ZrSnS4 (P-3m1, no. 164)
functional: r2SCAN+rVV10
average electron effective mass: 0.51 m₀

PbTiO3 (PTO) (Pm-3m, no. 221), at 5 GPa
functional: r2SCAN meta-GGA
remark: doubtful
average electron effective mass: 0.68 m₀